First-principles data

We ran transition-state theory on r2SCAN+rVV10 on the ligand transfer O* + BF3 → O-BF2* + F*, which hands F to a top Si atom (originally bonded to 4 O) on a-SiO2 with free OH at 1.4 per nm² (1.45 nm² surface cell) (remark: not checked against measurements; one patch of a glass that a learned potential made; the site is in a strained three-membered ring; the surface is metastable, as it has a lower form) and found that its log10 of the rate of crossing the barrier in s⁻¹ (from the gas at 1 Torr, per free site, 150 °C) is 3.4, its log10 of the rate of crossing the barrier in s⁻¹ (from the gas at 1 Torr, per free site, 250 °C) is 2.9, its log10 of the rate of crossing the barrier in s⁻¹ (from the gas at 1 Torr, per free site, 350 °C) is 2.7, its log10 of the rate constant of crossing the barrier in s⁻¹ (from the adsorbed state, 150 °C) is 8.3, its log10 of the rate constant of crossing the barrier in s⁻¹ (from the adsorbed state, 250 °C) is 9.0 and its log10 of the rate constant of crossing the barrier in s⁻¹ (from the adsorbed state, 350 °C) is 9.5.